Computed values

## MgSnP2 (I-42d)
DFT (PBEsol) results
V/N: 25 Å³ per atom

## Al3In4P6Sb (#8), +4.5% shear, axes [001] and [010]
DFT (PBEsol) results
total energy per atom referenced to zero strain: 6.526 meV atom⁻¹
shearing stress: 1.919 GPa